Computed values

Q: What does harmonic transition-state theory on RPBE//rev-vdW-DF2 give for the reaction Ru(cymene)(chd)* + O* → Ru(cymene)* + cyclo[CH(O)CH2CH2CHCHCH]* on Ru(0001) precovered with 7.5 O per nm² (1.59 nm² cell, chd: 1,3-cyclohexadiene, cymene: p-cymene) (remark: includes a transfer of charge that depends on the cell, and is probably overstated; the path may rise further; only an estimate, as no saddle converged; may be too fast, as any rise to the separated fragments isn't counted)?
A: The log10 of the forward rate constant in s⁻¹ (200 °C, per site at unit coverages) is -5.3, the log10 of the forward rate constant in s⁻¹ (300 °C, per site at unit coverages) is -2.1 and the log10 of the forward rate constant in s⁻¹ (400 °C, per site at unit coverages) is 0.2.

Task: estimate the rev-vdW-DF2 result for the band of the Si-O stretch of O bonded to Si and three W (mixed with the symmetric W-O stretch of O bonded to Si and three W; one mode per cell) at the reacting site after the step SiMe3(NMe2) → SiMe3* + NMe2* on W(110) with 0.5 ML O in threefold hollows, (2×1) (lateral cell size 1.1 nm²) (remark: the product may have lower forms).
Answer: mean length of the stretching bonds 1.743 Å